[TASK] N on Si's site with added H near the interface of nitrided SiO2 on Si(001), 2.6 Å into the Si from interface 1 (remark: one site in one model; shallow levels aren't counted; the passivant doesn't stay bonded at the defect; includes a wider rearrangement of the stack): most stable defect charge state with the Fermi energy at the top of the silicon valence band = 1 e, stable defect charge at the n-type limit of the Si gap (E_F = E_CBM) = -1 e